First-principles data

Formula & Case & Theory & Remark & E$_{C}$ at 0.33 of ΓZ minus E$_{CBM}$ (undoped host) [eV] \\
\hline
Si$_{3}$Ge in the P-4m2 structure with 1.56% substitution of Ge by Te (1.9×10²⁰ cm⁻³) & ordered alloy, neutral dopants in a periodic supercell, undoped r2SCAN lattice parameters, without SOC & r2SCAN meta-GGA & not checked against measurements; its carriers are neither clearly free nor bound & 0.189 \\